Computed values

At the rev-vdW-DF2 level, the dissociation of adsorbed NH3 into NH2* and H* on Rh(111) bearing 1.3 hexafluoroacetylacetonate per nm² (1.57 nm² cell, hfac: hexafluoroacetylacetonate) (remark: not checked against measurements) shows a ΔE_rxn (species adsorbed separately) of 0.44 eV.